Crystal & System & Functional & Remark & Ground-state partial charge on Ni from Bader analysis [e] & q_Bader(Ni) with the core hole (hole charge included) [e] \\
\hline
pristine NiSi(010) in the Pnma setting with b as the smallest lattice parameter & surface Ni atom (bonded to 4 Si, and to Cl of the adsorbate; 0.2 Å above the adsorbate-free surface's top heavy atom) beside intact adsorbed GaCl3, coverage = 0.89/nm2 & r²SCAN on r²SCAN+rVV10 geometries & the thin slab distorts; the surface is metastable, as it has a lower form; partly dissociated, with a bond stretched by over 18%; at best metastable, as a reacted form is lower & -0.31 & 0.04 \\